Simulation summary

At the r2SCAN level, orthorhombic ordered Al$_{0.25}$In$_{0.75}$P [Cmce, no. 64] shows a V/N of 20 Å³/atom.

According to r2SCAN, the (11$\bar{2}$0) facet of rhombohedral Cl1 H1 Y1 Zr1 [R3m, no. 160] (slab thickness = 3.5 Å) has an E$_{vac}$ − E$_F$ of 2.9 eV.

According to r2SCAN+D3(BJ)-ATM, an As atom occupying a S lattice site (AsS) (site 1 of 4) in triclinic Mo4 S4 Se3 Te1 [P1, no. 1] (substituted fraction x = 1/8) has a substitutional energy of 1.7 eV.

According to MACE-MPA-0 (machine-learned potential), CuHg2AlSe4 [I-4] has an elastic stiffness constant C$_{44}$ of 26.42 GPa, a polycrystalline Poisson's ratio ν (Hill average) of 0.340, an isotropic aggregate V$_P$ of 3.353 km/s, a v$_t$ (polycrystal) of 1.649 km/s and an elastic-constant Debye temperature T$_D$ of 185.5 K.

At the r2SCAN level, Te substituting for P in rock-salt ScP [Fm-3m] (1 in 27) shows an electronic DOS in a window of about ±0.4 eV centered on the Fermi energy of 0.119 states/eV per atom.

At the PBEsol level, the (10$\bar{1}$0) facet of hexagonal Sc-Pt-Ni-Ga compound ScPtNiGa [P6$_3$mc, no. 186] (slab thickness = 7.2 Å) shows a calculated E$_{gap}$ of 0.0 eV.

At the MACE-MPA-0 (machine-learned potential) level, a Zn atom occupying a Li lattice site (ZnLi) in monoclinic lithium lead bromide LiPbBr$_3$ [P2$_1$/m, no. 11] (substituted fraction x = 1/6) (remark: doubtful: it relaxed to a cell whose proportions differ from the given one's by over 8%) shows a substitutional energy of 2.1 eV.

At the r2SCAN+D3(BJ) level, a neutral vacancy on the Mo sublattice (VMo) (next to 6 S) in orthorhombic Mo3 S6 Se2 Ti1 [Pmm2, no. 25] (simulation box of 24 atoms) (remark: doubtful: the cell, or its vacuum, may be too small for this result) shows a mean outward NN displacement Δr around the defect of 0.114 Å and a largest displacement magnitude among host-lattice atoms of 0.653 Å.

According to PBEsol, the (100) facet of tetragonal tantalum cobalt silicide Ta$_4$CoSi [I422, no. 97] (slab thickness = 6.1 Å) has an electronic DOS in a window of about ±0.2 eV centered on the Fermi energy of 1.176 states/eV per atom.

At the r2SCAN level, an As atom occupying a N lattice site (AsN) in rhombohedral lanthanum aluminum nitride La$_3$AlN [R$\bar{3}$m, no. 166] (substituted fraction x = 1/7) shows an electronic DOS in a window of about ±0.4 eV centered on the Fermi energy of 0.520 states/eV per atom.

At the HSE06 level, an As atom occupying an Al lattice site (AsAl) in cubic nickel aluminate [Fd$\bar{3}$m, no. 227] (25% As doping) shows an electronic DOS in a window of about ±0.4 eV centered on the Fermi energy of 0.000 states/eV per atom, a total spin magnetic moment of the cell of 4 μB and a highest spin magnetic moment among all atomic sites of 1.722 μB.

According to PET-OMAD-S (machine-learned potential), the (100) surface of Y3PSb2 [I4/mmm] (10.5 Å film) has a γ$_{surf}$ of 1.2 J/m^2.